DFT results

[rev-vdW-DF2] Ge(100)-(2×1), with one OH and one H on each dimer, and every OH on the same side of the row, band of the Ge-H stretch of GeH bonded to three Ge (one mode per cell) at the reacting site before the step O-H* + MoO2Cl2 → O-MoO2Cl* + HCl, 1.3 nm² cell (remark: not checked against measurements): I_IR per cell (E ⊥ surface) = 18 km/mol
[ωB97M-V//ωB97X-D3(BJ)] post-reaction complex for the gas-phase silyl transfer Rh(CH2CHCH2)3 + SiH2Cl2 → Rh(CH2CHCH2)2(SiHCl2) + CH3CHCH2, 2S+1 = 1 (remark: not checked against measurements): relative enthalpy ΔH at 298 K (isolated reactants taken as zero) = -111.7 kJ/mol
[ωB97M-V/SMD//B3LYP-D4] oxidation of the Ge–Si bond in GeH2(SiH3)-SiH3 (a cluster model of SiGe) by aqueous H2O2 in the presence of F⁻, microsolvated by 3 additional waters, 1 M etchant with its components preassociated, oxidation via a stepwise route (remark: this method missed its lab check): electronic energy of the fourth transition state relative to the separated reactants (Ge-O forms, O-O breaks and H transfer) = 58.1 kJ/mol, ΔE_elec of the product complex vs. separated reactants = -444.8 kJ/mol
[r2SCAN+rVV10] Ce-doped polar orthorhombic ZrO2 (Pca2₁) with Ce on 6.25% of cation sites, ε = -3% (biaxial), (001) film, Zr30Ce2O64 SQS supercell, uniform P reversal along the tetragonal-mediated path: average anion displacement relative to the cations = 0.604 Å, effective charge per anion over the polarization reversal path = -2.07 e